{"formula": "bare TiN(100)", "case": "bis(ethylcyclopentadienyl)ruthenium adsorbed on a full inhibitor layer of butylphosphonic acid (bound by BuPO3H2 → PC4H10O3* + ½ H2; 5.6 per nm²), less one molecule per cell,, 1.78 nm² cell", "xc": "transition-state theory on r2SCAN+rVV10", "remark": "not checked against measurements; with estimated vibrations", "log10 of the rate coefficient for molecular desorption in s⁻¹ at 150 °C": 12.0}
{"formula": "4-layer WS2 slab in the AbA CaC AbA BaB configuration", "case": "atomic planes listed from the bottom, A/B/C for anions and a/b/c for cations", "xc": "LDA", "remark": "not checked against measurements", "lattice constant (fixed at the monolayer value) [Å]": 3.131, "electrostatic potential step Δφ across the slab (vacuum above minus below) [mV]": 0.7, "out-of-plane polarization P_2D (positive upward) [pC/m]": 0.006}
{"formula": "H2O + I → HI + OH reaction with all species adsorbed on Ir(111)", "xc": "rev-vdW-DF2", "remark": "this method missed its lab check", "activation barrier with respect to the separately adsorbed reactants [eV]": 2.09}
{"formula": "Si(001)-(2×1) with SB steps having rebonded edges and H passivation away from the reaction site", "case": "reaction Sb(CH3)3(g) → Sb(CH3)2* + CH3* (dissociative adsorption) at two neighbouring rebonded atoms at a step's foot (bare Si and bare Si), 4.73 nm² surface cell", "xc": "HSE06-D3(BJ)//r2SCAN+rVV10", "remark": "r2SCAN+rVV10 missed its lab check on barriers", "transition-state energy relative to the adsorbed state [eV]": 1.46, "ΔE‡ measured from the infinitely separated reactants [eV]": -0.32, "reverse barrier [eV]": 3.02}
{"formula": "Cl⁺ fragment ion production via e⁻ + WCl5(AsH3) → WCl4(AsH3) + Cl⁺ + 2e⁻ in the gas phase", "xc": "PBE0-D3(BJ)//ωB97X-D3(BJ)", "remark": "not checked against measurements", "thermochemical threshold at 0 K [eV]": 15.64}
{"formula": "wurtzite AlN", "sg": "P63mc", "case": "chlorine interstitial (Cl_i), defect charge +1, concentration 1e20 cm⁻³, carrier-phonon scattering not included", "xc": "HSE06 (partly with r2SCAN force constants) + T-matrix and Boltzmann transport", "remark": "the same calculation in r2SCAN missed its lab check on dopants that give free carriers; the defect's scattering is probably a little low", "avg. phonon-defect relaxation rate 1/τ_def (f = 2 THz) [ns⁻¹]": 1.6, "avg. phonon-defect relaxation rate 1/τ_def (f = 3 THz) [ns⁻¹]": 14, "avg. phonon-defect relaxation rate 1/τ_def (f = 4 THz) [ns⁻¹]": 160, "avg. phonon-defect relaxation rate 1/τ_def (f = 6 THz) [ns⁻¹]": 140, "avg. phonon-defect relaxation rate 1/τ_def (f = 8 THz) [ns⁻¹]": 140, "avg. phonon-defect relaxation rate 1/τ_def (f = 12 THz) [ns⁻¹]": 150}
{"formula": "bare RuAl(110)", "case": "surface Al atom (bonded to 6 Ru and 4 Al, and to Ta of the adsorbate; 0.1 Å below the adsorbate-free surface's top heavy atom; one of 2 alike) beside intact adsorbed Ta(NMe2)5, coverage 1.00 per nm²", "xc": "PBEsol ΔSCF on r2SCAN+rVV10 geometries", "remark": "its lab check passed, but had no case like this; its calibration, in a metal, may not carry over; at best metastable, as a reacted form is lower", "Al 2p3/2 BE (vs. E_F, one-point calibration to experiment) [eV]": 71.79}
{"formula": "rutile-phase TiO2 containing 2 Dy in place of Ti and 1 vacant O site per 8 formula units", "case": "stress-free Imm2 phase, lowest-energy configuration sampled, parent rutile axes ordered a ≤ b", "xc": "LDA", "remark": "not checked against measurements; undoped rutile TiO2 comes out much too soft; includes local shifts around the defects", "polar displacement parallel to a averaged over titanium sites [Å]": 0.076, "average b-axis polar displacement of titanium atoms [Å]": 0.076, "avg. Ti polar shift ∥ c [Å]": 0.000, "ionic polarisation (point-charge model, formal valences) [μC/cm²]": 9.4}
{"formula": "amorphous Ga-Zn oxide (Ga:Zn = 1:5)", "case": "Zn atom (bonded to 3 O; to 4 O without the defect; 1.96 Å from the defect) at an O vacancy (charge 0; the missing O was bonded to 4 Zn; nearest metals Zn at 1.5 Å, Zn at 1.7 Å, Zn at 2.0 Å, Zn at 2.1 Å and Zn at 2.8 Å)", "xc": "r2SCAN", "remark": "not checked against measurements; a learned potential made the glass; with the core hole its sign may differ", "initial-state ΔBE(Zn 1s) vs. the Zn mean in the defect-free film [eV]": 0.64, "Zn 1s binding energy shift without final-state effects, relative to the same atom in the absence of the defect [eV]": 0.89}
{"formula": "bare Cu(111) substrate", "case": "ordered monolayer of the amine C4H11N (R-NH2 → RNH2*, R = butyl), areal density 3.64 nm⁻², 1-molecule supercell", "xc": "BEEF-vdW on rev-vdW-DF2 geometries", "remark": "not checked against measurements", "SAM formation energy per molecule vs the unfunctionalized surface and gas-phase precursor (negative if exothermic) [eV]": -0.45, "work function of the bare surface [eV]": 4.98}
{"formula": "amorphous InGaZnO4 cooled from the melt at 270 K/ps", "case": "Ga atom (with a share of the trapped electrons; neighbours O at 1.89, 1.90 and 1.91 Å; nearest metal Ga at 2.37 Å; 2.28 Å from the defect) at interstitial H (charge -1; as a hydroxyl; nearest metals Ga at 2.3 Å, Ga at 2.6 Å, In at 2.9 Å, Ga at 2.9 Å and Zn at 3.0 Å)", "xc": "LAK ΔSCF on r2SCAN geometries", "remark": "not checked against measurements; a learned potential made the glass; metals trap two of the electrons, and in HSE06 such forms are almost never as stable as charge +1; includes a lasting rearrangement of the glass; without the cell's charged background, about 0.2 eV higher per unit of positive charge", "ΔBE(Ga 2p) relative to the Ga mean in the defect-free film [eV]": 0.02}
{"formula": "gas-phase reaction SiH3OCH3 → SiH2OCH3 + H", "xc": "rev-vdW-DF2//PBE0-D3(BJ)", "remark": "not checked against measurements", "Δ_rH(298 K) [kJ mol⁻¹]": 373.7}
{"formula": "(10-10) surface of fluorinated wurtzite-type ZnO, 11.9 F atoms/nm²", "case": "ligand transfer F* + SiCl(CH3)3 → Cl* + SiF(CH3)3, which hands Cl to a top Zn atom (originally bonded to 4 F and 1 O), 1.34 nm² surface cell", "xc": "r2SCAN+rVV10", "remark": "not checked against measurements; the surface is metastable, as it has a lower form", "adsorption energy E_ads prior to reaction, with negative values for exothermic adsorption [eV]": -0.71, "ΔE_rxn (separated reactants → separated products) [eV]": -0.94, "reaction energy from the separated reactants to the adsorbed products, before desorption [eV]": -1.18, "product desorption energy [eV]": 0.25}
{"formula": "PtAg3", "sg": "Pm-3m", "case": "r2SCAN-relaxed structure", "xc": "r2SCAN", "⟨v_F⟩ [×10⁵ m/s]": 10.9}
{"formula": "isolated system of one neutral oxygen atom and one neutral vanadium atom", "case": "lowest potential curve found, separated-atom asymptote set to zero", "xc": "scalar-relativistic MP2", "remark": "not checked against measurements", "pair interaction energy at an interatomic distance of 0.4 Å [eV]": 800.2, "pair interaction energy at an interatomic distance of 0.45 Å [eV]": 585.2, "pair interaction energy at an interatomic distance of 0.5 Å [eV]": 425.5, "pair interaction energy at an interatomic distance of 0.6 Å [eV]": 222.7, "pair interaction energy at an interatomic distance of 0.7 Å [eV]": 116.8, "pair interaction energy at an interatomic distance of 0.8 Å [eV]": 62.27}
{"formula": "interstitial Cu in porous organosilicate glass (SiCOH) (methyl:Si ratio 2:3)", "case": "net charge 0, mean of the cells", "xc": "r2SCAN", "remark": "the glass is a bond-switching model", "atoms-in-molecules charge of Cu at the migration TS [e]": 0.06, "M_tot at the migration TS [μB]": 1, "shortest interatomic distance to Cu at the migration transition state [Å]": 2.22, "saddle-point strain energy of the amorphous network during migration [eV]": 0.02}
{"formula": "fourth intermediate in the aqueous oxidation of the Si-P bond of SiH2(OH)-PH2 (a cluster model of phosphorus-doped silicon) by peracetic acid", "case": "3 further explicit waters, etchant at 1 mol/L, multistep oxidation; at this point: adduct after the oxidant has split", "xc": "B3LYP-D4/C-PCM", "d(Si–P) for the bond to the leaving group [Å]": 2.424}
{"formula": "isolated system of one neutral technetium atom and one neutral palladium atom", "case": "lowest-energy electronic state found", "xc": "scalar-relativistic r2SCAN", "ΔE from the lowest to the next-lowest electronic configuration found at R = 0.3 Å [eV]": 0.16, "ΔE from the lowest to the next-lowest electronic configuration found at R = 0.35 Å [eV]": 0.06, "ΔE from the lowest to the next-lowest electronic configuration found at R = 0.4 Å [eV]": 0.48, "ΔE from the lowest to the next-lowest electronic configuration found at R = 0.45 Å [eV]": 0.03, "ΔE from the lowest to the next-lowest electronic configuration found at R = 0.5 Å [eV]": 0.60, "ΔE from the lowest to the next-lowest electronic configuration found at R = 0.6 Å [eV]": 0.07}
{"formula": "AlI adsorbed on θ-CuAl2(001) with Al termination", "xc": "rev-vdW-DF2", "change in zero-point energy upon adsorption [eV]": 0.03, "adsorbate net charge from Bader charge analysis [e]": -0.30, "change in work function due to adsorption of one adsorbate per 1.46 nm² [eV]": 0.24, "highest harmonic vibrational frequency of the adsorbate [cm^-1]": 249}
{"formula": "O-decorated MoS2 single layer, 2.9 O adatoms per nm²", "case": "reaction 1/2 O2(g) → O(surface), 1.40 nm² surface cell", "xc": "RPBE//r2SCAN+rVV10", "remark": "not checked against measurements; this coverage is unstable against its neighbours, or a lower structure was missed", "avg. reaction energy, zero to current coverage [eV]": -0.23, "mean energy of reaction for raising the coverage from 0.7 per nm² to this value [eV]": -0.22}
{"formula": "gas-phase dissociative electron attachment e⁻ + BMe2(SMe) → BMe2 + SMe⁻", "xc": "PBE0-D3(BJ)//ωB97X-D3(BJ)", "remark": "not checked against measurements", "thermochemical threshold at 0 K [eV]": 2.77}
{"formula": "amorphous SiO2 with 4.1 OH groups/nm²", "case": "O atom (in a molecule with no bond to the surface; bonded to C and Si) of intact adsorbed Si(nPr)(OMe)3, θ = 0.69 nm⁻²", "xc": "r2SCAN on r2SCAN+rVV10 geometries", "remark": "one small patch, and a learned potential made the glass; the surface is metastable, as it has a lower form", "ground-state Bader charge of O [e]": -1.39, "final-state Bader charge of O, including the core-hole charge [e]": -0.77, "increase in the adsorbate's Bader electron population with the core hole (an overestimate of the charge transfer)": 0.06}
{"formula": "alpha-GaN", "case": "diffusion of interstitial arsenic, path: the lowest for long-range travel within one plane, charge +3", "xc": "r2SCAN", "remark": "a rival form or path lies close; not checked against measurements", "minimum eigenvalue of ΔP_ij = P_ij(saddle) − ⟨P_ij(ground state)⟩, averaged over orientations, P being the elastic dipole tensor (positive for expansion) [eV]": -15.0, "middle eigenvalue of ΔP = P_saddle − ⟨P_ground state⟩, with ⟨ ⟩ the average over orientations (positive for lattice expansion) [eV]": 2.2, "ΔP_max, largest principal elastic dipole of the transition state after subtracting the orientation-averaged ground-state dipole (positive for dilatation of the crystal) [eV]": 14.6}
{"formula": "amorphous indium-gallium oxide (1:1 In:Ga)", "case": "O atom (bonded to 1 In and 2 Ga; 3.77 Å from the defect) at interstitial H (charge +1; as a hydroxyl; nearest metals Ga at 2.4 Å, In at 2.6 Å, In at 2.6 Å, In at 2.9 Å and In at 3.2 Å)", "xc": "r2SCAN", "remark": "not checked against measurements; a learned potential made the glass; without the cell's charged background, about 0.2 eV higher per unit of positive charge; with the core hole its sign may differ", "initial-state ΔBE(O 1s) vs. the O mean in the defect-free film [eV]": 0.08, "O 1s binding energy shift without final-state effects, relative to the same atom in the absence of the defect [eV]": 0.07}